DFT results

We ran r2SCAN on orthorhombic YRhAl (No. 62) and found that its resistivity times mean free path along worst axis is 48.9 ×10⁻¹⁶ Ω m². We ran r2SCAN on monoclinic Ni3ZnB2 (No. 12) and found that its formation energy is -0.3 eV/atom.